Computed values

| Compound | Symmetry | System | Method | Result | experiment |
|---|---|---|---|---|---|
| Cu2NaO4 | I4_1/a | - | DFT-r2SCAN | formation energy -0.76 eV/atom | - |
| IrCuO3 | P-1 | - | DFT-r2SCAN | net magnetic moment 0.01 μB/atom | - |
| AgZn2P2O8 | P2_1/c | - | DFT-r2SCAN | volume 11.8 Å³/atom | - |
| Ca4VO5 | R-3m | - | DFT-r2SCAN | largest atomic moment 2.13 μB; magnetisation 0.00 T; lead of parallel spins over the best other order -246 meV per magnetic atom | - |
| AlAg3P2 | Ibam | - | r2SCAN+rVV10 | density 5.84 g/cm³; energy above competing phases 164 meV/atom; cohesive energy 3.48 eV/atom | - |
| VNbSrKO6(101) slab | Fddd | - | DFT-r2SCAN | surface energy 1.22 J/m2 | - |
| MoTi2 | C2/m | - | the learned potential PET-MAD, at its own relaxed structure and not DFT's | volume in a learned potential, at its own relaxed structure 16.59 Å³ per atom; formation energy in a learned potential, at its own relaxed structures -0.135 eV per atom; energy above rivals in a learned potential, at its own relaxed structures -2 meV per atom | - |
| SnTiO2 | P2_1 | - | r2SCAN+U+rVV10 | formation energy -2.41 eV/atom | - |
| ScAg2Cl7 | P-1 | - | r2SCAN+rVV10 | formation energy -1.33 eV/atom | - |
| SnCu3 | Pmma | - | DFT-PBEsol | formation energy 0.07 eV/atom | SnCu3 (phase not stated): formation enthalpy -0.0781 eV/atom |
| CdSrCs2I6 | P2_1/c | - | r2SCAN+rVV10 | volume 44.7 Å³/atom | - |
| Pd2La2S5 | I4/m | - | r2SCAN+rVV10 | formation energy -1.52 eV/atom | - |
| MgYO | Cmce | - | DFT-r2SCAN | shear modulus 23 GPa; Young's modulus 61 GPa | - |
| MoFeKO5 | Pnna | - | DFT-r2SCAN | volume 18.5 Å³/atom | - |
| VFeLi2O4 | I-4m2 | start: r²SCAN+U | spin-polarised G0W0 from r2SCAN+U | margin from the conduction edge up to the lowest empty d level by G0W0 from r2SCAN+U 0.00 eV | - |
| Mn3MoC | Pm-3m | - | DFT-r2SCAN | bulk modulus 201 GPa | - |
| Rh6CoFe7 | R-3 | - | DFT-r2SCAN | formation energy -0.20 eV/atom | - |
| ScNiSe | Pnma | - | r2SCAN+rVV10 | volume 15.2 Å³/atom | - |
| ZrSnO3 | Pca21 | - | r2SCAN+rVV10 | volume 15.1 Å³/atom | - |
| Zr5CaC3 | P-3 | - | DFT-r2SCAN | volume 19.8 Å³/atom | - |
| NbInTe3 | P3 | - | r2SCAN+rVV10 | volume 31.3 Å³/atom | - |
| Bi4Sn2Cu2Sr | P2_1/m | - | DFT-r2SCAN | net magnetic moment 0.00 μB/atom | - |
| GaAg3SiO5 | P2/c | - | DFT-r2SCAN | density 6.24 g/cm³; energy above competing phases 75 meV/atom; cohesive energy 4.48 eV/atom | - |
| K2MgPb | Cmcm | - | DFT-r2SCAN | formation energy -0.24 eV/atom | - |
| Li2Mg2Rh2B | I4/mmm | - | DFT-r2SCAN | formation energy -0.35 eV/atom | - |
| Rh6CrMo | P-6m2 | - | DFT-r2SCAN | density 11.53 g/cm³; energy above competing phases 13 meV/atom; cohesive energy 5.41 eV/atom; states at Fermi level 0.86 per eV per atom | - |
| triuranium silicide (U3Si) | I4/mmm | - | DFT-r2SCAN | formation energy -0.26 eV/atom | U3Si (I4/mcm): formation enthalpy -22 kcal/mol, or -0.239 eV/atom (298 K) |
| GeNbO3F(100) slab | P2_1/c | - | DFT-r2SCAN | surface energy 0.06 J/m2 | - |
| KMgSb | P4/nmm | - | HSEsol | calculated least direct gap 1.89 eV; calculated band gap with spin-orbit coupling 1.66 eV; density 3.29 g/cm³; energy above competing phases -122 meV/atom | - |
| MgCN2HF | Pnma | - | a learned potential, on a structure that the potential relaxed and DFT didn't | volume by a learned potential, on a structure that it relaxed and DFT didn't 10.89 Å³ per atom; formation energy by a learned potential, on a structure that it relaxed and DFT didn't -1.159 eV per atom; energy above rivals by a learned potential, on a structure that it relaxed and DFT didn't 114 meV per atom | - |
| WNbGaO6 | P2_1 | - | DFT-r2SCAN | calculated band gap 0.97 eV | - |
| Be6Zr4Sc2Si3B3 | P-62m | - | DFT-r2SCAN | bulk modulus 143 GPa | - |